Simulation summary

Nb2VReS8 (Imm2)
functional: TASK
near-Fermi-level density of states (DOS, window half-width ≈ 0.4 eV): 0.382 states/eV per atom

Ir₃Rh₃Pt₂Al₈ (C2/m)
functional: r²SCAN
near-Fermi-level density of states (DOS, window half-width ≈ 0.4 eV): 0.258 states/eV per atom
configurational energy relative to the ordered Fmm2 structure containing 57% unlike pairs: -5.344 meV atom⁻¹

Sn₃Pt₂Se₁₀ (P3̄m1), in the Sn₃Pt₂S₁₀ lattice
functional: BEEF-vdW
near-Fermi-level density of states (DOS, window half-width ≈ 0.4 eV): 0.136 states/eV per atom

YMnFeSi2 (F222), at 6 GPa
functional: SOGGA
near-Fermi-level density of states (DOS, window half-width ≈ 0.4 eV): 0.734 states/eV per atom
near-E_F spin polarization: -34.43 %
maximum local spin moment: 1.857 Bohr magnetons

Co4AlB (I422), spins 120° spiral
functional: SOGGA
near-Fermi-level density of states (DOS, window half-width ≈ 0.4 eV): 1.434 states/eV per atom
maximum local spin moment: 0.643 Bohr magnetons
E − E(parallel-spin start): 57.57 meV per Co atom

HfZr₂Pt₄Ge₂Si₂ (Immm)
functional: HSEsol
near-Fermi-level density of states (DOS, window half-width ≈ 0.4 eV): 0.185 states/eV per atom

Mg4Sc6HfZr (I4/mmm)
functional: LDA
near-Fermi-level density of states (DOS, window half-width ≈ 0.4 eV): 1.188 states/eV per atom

TaTiCo₂ (Pmmm), P4/mmm ordering
functional: GGA-PBEsol
near-Fermi-level density of states (DOS, window half-width ≈ 0.4 eV): 1.398 states/eV per atom
ΔE relative to the Pmmm configuration: 14.89 meV atom⁻¹

Sr4Mg4Ga3Sn (Pm)
functional: GGA-PBEsol
near-Fermi-level density of states (DOS, window half-width ≈ 0.4 eV): 0.613 states/eV per atom

HfZr₃Pb₂As₂ (P3̄m1), P3̄m1 configuration, 0% heteroatomic pairs
functional: r²SCAN
near-Fermi-level density of states (DOS, window half-width ≈ 0.4 eV): 0.660 states/eV per atom
ΔE relative to the P3m1 configuration: 1.174 meV atom⁻¹

V₄Pd₄AgAu₃ (C2), -0.5% isotropic strain within the (001) plane
functional: r²SCAN
near-Fermi-level density of states (DOS, window half-width ≈ 0.4 eV): 0.841 states/eV per atom
near-E_F spin polarization: 42.02 %
maximum local spin moment: 1.714 Bohr magnetons

VTi₃S₄Te₄ (P3m1)
functional: r²SCAN+rVV10
near-Fermi-level density of states (DOS, window half-width ≈ 0.4 eV): 0.507 states/eV per atom
near-E_F spin polarization: 20.22 %
maximum local spin moment: 1.500 Bohr magnetons

TaNbSe (Imma)
functional: r²SCAN+D3(BJ)
near-Fermi-level density of states (DOS, window half-width ≈ 0.4 eV): 0.545 states/eV per atom
configurational energy relative to the ordered P4mm structure containing 54% unlike pairs: 1.113 meV atom⁻¹

Sc3TiO2 (P63/mmc), at 6 GPa
functional: LAK
near-Fermi-level density of states (DOS, window half-width ≈ 0.4 eV): 0.526 states/eV per atom

Zr₂Fe₈SiGe₃ (Amm2), NSP calculation
functional: r²SCAN
near-Fermi-level density of states (DOS, window half-width ≈ 0.4 eV): 1.168 states/eV per atom
E − E_FM (reference started ferromagnetic): 498.1 meV per Fe atom

Si₃NbHf₂N₆ (P3m1)
functional: r²SCAN
near-Fermi-level density of states (DOS, window half-width ≈ 0.4 eV): 0.223 states/eV per atom